- the reaction Ru(CH3C(CH2)CHC(CH2)CH2)* → Ru* + CH3C(CH2)CHC(CH2)CH2* on Ru(10-15): RPBE//rev-vdW-DF2 (remark: an earlier saddle may be higher; no saddle, and the path may rise further) E$_{max}$(proposed path) − E(adsorbed reactant) 0.72 eV
- MoO(C$_6$H$_6$)(a) → MoO(a) + C$_6$H$_6$(a) on the molybdenum (111) surface: optB88-vdW//rev-vdW-DF2 (remark: the same calculation in rev-vdW-DF2 missed its lab check; no saddle, as the path falls straight to the products) E$_{max}$(proposed path) − E(adsorbed reactant) 0.61 eV